Rh2 Zr1 in P6₃/mmc, no. 194
functional: DFT-r2SCAN
remark: metallic, and in good metals electrons carry most of the heat
electronic thermal conductivity LσT at 300 K (Wiedemann–Franz): 26 W/m-K
B/G: 3.49
speed of sound (longitudinal): 5.24 km/s
transverse elastic wave velocity v_t: 2.39 km/s
average speed of sound: 2.69 km/s
Θ_D: 317 K
theoretical minimum κ_L: 0.88 W/m-K

C₇H₁₁N₃O₂S in P1̄, no. 2
functional: r2SCAN+rVV10 shifted to the HSE06 gap
n(0): 1.75
optical dielectric constant: 3.05
n(589 nm): 1.78
Δn(λ → ∞): 0.314
birefringence at a wavelength of 589 nm: 0.351
Abbe number V_d: 28

glaserite-type Cs₁.₅Na₀.₅MoO₄
functional: DFT-r2SCAN
electron DOS effective mass: 11 m₀
effective density of states for electrons at T = 300 K: 8.7e+20 cm^-3
E_CB2 − E_CB1: 0.00 eV
hole effective mass m_p*: 9.5 m₀
m_h* (DOS): 11 m₀
effective valence band density of states (300 K): 9.3e+20 cm^-3

Hg1 S1 in I4̄3m, no. 217
functional: DFT-HSE06
computed E_g (direct): 1.18 eV
computed E_g^SOC: 1.04 eV
computed direct gap E_g,dir with spin-orbit coupling included: 1.16 eV
measured: Hg1 S1 (P3121): band gap 2.1 eV (red form); Hg1 S1 (red Hg1 S1, P3121): band gap 2.1 eV